Calculated properties

Al8N2P4SbAs [Fmm2], +4.5% uniaxial strain along [001], other dimensions held by DFT (r2SCAN) -> uniaxial stress, positive in tension 5.482 GPa
Al3AsInSb3 [No. 38] by Hartree-Fock -> median energy of the optical transitions 9.722 eV